Calculated properties

[r²SCAN+rVV10 with HSE06 band edges] CaAgP(10-10) (P-62m)/Ge2As2Te5(0001) (P-3m1) stack: valence offset (film less substrate) = 0.51 eV, conduction offset (film less substrate) = 0.24 eV
[GW (G0W0 from r²SCAN)] palladium diphosphide (PdP2) in C2/c, #15: computed band gap = 0.81 eV; vs experiment: band gap 0.65 eV
[r²SCAN] P3Te2O12 in R-3, #148: energy above hull = 57 meV/atom, cohesive energy = 4.60 eV/atom, formation energy with spin-orbit coupling = -1.725 eV/atom
[r²SCAN] Mn3PdPt4 in Cmmm: field gradient's asymmetry (Pd) = 0.26
[r²SCAN] Sr2IrGa6 in P-3m1: quadrupole coupling size (Ir) = 151 MHz, highest NQR line (Ir) = 75.4 MHz
[r²SCAN] TlNaN in C2/m, #12: daylight through a 10 nm film = 34 %
[r²SCAN+rVV10] P-3m1 Sb2Te(0001) on F-43m BAs(111)B (remark: this method failed a lab check: work of separation): work of separation = 0.58 J/m²
[r²SCAN + SOC] AgMnAuO4 in Imma: magnetic anisotropy constant = 0.081 MJ/m³, magnetic anisotropy energy = 0.045 meV per magnetic atom
[r²SCAN + SOC] MnK2Br4Cl2 in I4/mmm, #139: magnetic anisotropy constant = 0.43 MJ/m³, magnetic anisotropy energy = 0.67 meV per magnetic atom
[r²SCAN+rVV10] U2AgBa3S9 in P3m1, #156: mean Bader basin volume (Ag) = 16.0 Å³, mean Bader basin volume (Ba) = 29.1 Å³, mean Bader basin volume (U) = 17.2 Å³, mean Bader basin volume (S) = 29.2 Å³
[HSE06] amorphous Si2N2O, holes trapped by the film itself (remark: this method missed its lab check in oxides; a learned potential made the glass): standard deviation over sites of the vertical level above valence band (charge +2 to +1) = 0.40 eV
[r²SCAN+rVV10] YbAuBi in P63mc, 197Au Mössbauer spectrum: quadrupole splitting (Au) = 0.26 mm/s, field gradient Vzz (Au) = 2.48 ×10²¹ V/m², field gradient's asymmetry (Au) = 0.00
[r²SCAN and r²SCAN+rVV10] Cu2Al2Te3S in C2: refractive indices for light polarised (at θ = 75° from z and φ = 0° from x) = 2.846, refractive indices for light polarised (at θ = 15° from z and φ = 180° from x) = 2.856
[r²SCAN with HSE06 band edges] TiCa4N4 in P-1, #2, Ca self-interstitial, in the growth environment that most promotes this defect: formation energy with Fermi level at valence band top (charge +2) = -0.75 eV
[r²SCAN] In2AuLa in Cmcm, #63: field gradient Vzz (Au) = 6.40 ×10²¹ V/m², field gradient's asymmetry (Au) = 0.43
[r²SCAN] IrY6Se3S2 in C2/m, #12, 193Ir Mössbauer spectrum: quadrupole splitting (Ir) = -4.63 mm/s, field gradient Vzz (Ir) = -29.6 ×10²¹ V/m², field gradient's asymmetry (Ir) = 0.30